Q: What does r²SCAN molecular dynamics give for a struck As lattice atom in ordered In0.5Ga0.5As (CuAu-ordered zinc blende, struck atom bonded to 2 Ga and 2 In, 144-atom supercell at 0 K, kick about 3° off [111] and 70° off the nearest bond, aimed 2.2 Å wide of the As atom 3.3 Å ahead, single trajectory following a 9.95 eV recoil)?
A: The number of surviving As vacancies is 1, the number of surviving Ga vacancies is 0.00, the number of surviving In vacancies is 0.00, the number of displaced atoms remaining (interstitial, off-site or antisite) is 2, the N_repl (same-species replacements) is 0.00 and the final PKA distance d_final from its starting site is 4.2 Å.